Computed values

Formula; Space group; Theory; Average distance from the Sn site to its 6 nearest neighbors [Å]
Sn3SiO8; C2/m; r²SCAN; 2.058